Computed values

SbIO$_{6}$ in P312, no. 149 was studied in r2SCAN+rVV10, where its V/N equals 14 Å³/atom.
Within B3LYP, KVO2(OH)2 in Fdd2 is found to have a V/N of 14 Å³/atom.